Pb2FeWO6 (Fm-3m): theory against experiment

Lattice constant a
- calculated, DFT-r2SCAN: 7.972 Å
- experiment: 8.05 Å